DFT results

ordered Zn2Sn0.75Ge0.25O4 [Cm]
functional: rigid-ion Morse (force field)
K0: 133 GPa

Ta2CrCo intermetallic [Fm-3m]
functional: MACE-MPA-0 (machine-learned potential)
K0: 249 GPa

Ba2Sr2As2O [I4/mmm]
functional: PBEsol
K0: 48 GPa

Mg3Pt2Cu intermetallic [Cmmm]
functional: PET-OMat-S (machine-learned potential)
K0: 99 GPa

ordered In0.8Al0.2As0.2Sb0.8 [R3m]
functional: PET-MAD-S 1.6 (machine-learned potential)
K0: 47 GPa

Ag2CdSnSTe3 [Cm]
functional: PET-OMat-S (machine-learned potential)
K0: 38 GPa

Al3CuNi2 intermetallic [Imma]
functional: HSE06
K0: 129 GPa

Ga2Al2NP3 [C2]
functional: PBEsol
K0: 104 GPa

TiMo2 intermetallic [Cmmm]
functional: EAM (force field)
K0: 201 GPa

Ba2Ir2AgRhB4 [C222]
functional: PET-OMat-S (machine-learned potential)
K0: 88 GPa

SrLuPt2Ga2 [P-3m1]
functional: MACE-MPA-0 (machine-learned potential)
K0: 75 GPa

CdHg4Se5 [I-4]
functional: PBEsol
K0: 52 GPa

MgScV2N [P4/mmm]
functional: PET-MAD-S 1.6 (machine-learned potential)
K0: 147 GPa

NbMn4Pb intermetallic [F-43m]
functional: HSE12s
K0: 60 GPa

barium calcium antimonide BaCaSb [P4/nmm]
functional: PET-OMat-S (machine-learned potential)
K0: 28 GPa

Nb4TiMo intermetallic [P-3m1]
functional: PBEsol
K0: 183 GPa

Cd4SSe2Te [Pmm2]
functional: MACE-MPA-0 (machine-learned potential)
K0: 40 GPa

magnesium lithium titanium selenide MgLi2TiSe4 [I-4]
functional: PBEsol
K0: 33 GPa

Hf2SiPTe2 [P-4m2]
functional: rev-vdW-DF2
K0: 53 GPa

copper tin oxide CuSnO2 [P6_3/mmc]
functional: PBEsol
K0: 141 GPa

LaGdGa2Al6 intermetallic [Amm2]
functional: PET-OMat-S (machine-learned potential)
K0: 71 GPa

LiNiO2 [P21/c]
functional: PBEsol
K0: 132 GPa

Mg2Sb2S4BrCl [Cm]
functional: PBEsol
K0: 38 GPa

Sc3Cu2Sn3 intermetallic [P-62m]
functional: PET-OMat-S (machine-learned potential)
K0: 73 GPa